Calculated properties

[r2SCAN+rVV10] orthorhombic BaGd2Se4 [Pnma] (remark: without LO-TO splitting): ω_max(Γ) = 208 cm⁻¹
[r2SCAN and r2SCAN+rVV10] orthorhombic BaSrMgBi2 [Cmc2_1] (remark: signs depend on the cell's orientation): linear electrooptic coefficient r23 (electronic only) = -0.81 pm/V, linear electrooptic coefficient r33 (electronic only) = 0.64 pm/V, linear electrooptic coefficient r42 (electronic only) = -0.82 pm/V, linear electrooptic coefficient r13 (electronic only) = 0.17 pm/V, linear electrooptic coefficient r51 (electronic only) = 0.17 pm/V
[r²SCAN] orthorhombic SrMg2Pd [Cmcm]: root-mean-square displacement of palladium atoms along a at 298 K = 0.107 Å, √⟨u_b²⟩ of Pd at 298 K = 0.123 Å, r.m.s. amplitude of thermal vibration of Pd along the c-axis at T = 298 K = 0.114 Å
[HSE06 + spin-orbit coupling] orthorhombic RbY2CuS4 [Cmcm], conduction electrons: thermopower at 600 K for a doping level of 1e+18 cm⁻³ = -560 uV/K, thermopower at 600 K for a doping level of 1e+19 cm⁻³ = -363 uV/K, thermopower at 600 K for a doping level of 1e+20 cm⁻³ = -179 uV/K, thermopower at 600 K for a doping level of 1e+21 cm⁻³ = -47 uV/K